Computed values

1T-hafnium(IV) sulfide, point defect Ti<sub>Hf</sub> by r2SCAN+rVV10 → nearest-neighbour Ti–S distance, charge state 0 2.45 Å, off-centre displacement of the Ti atom at charge 0 0.01 Å, nearest-neighbour Ti–S distance, charge state -1 2.48 Å, off-centre displacement of the Ti atom at charge -1 0.01 Å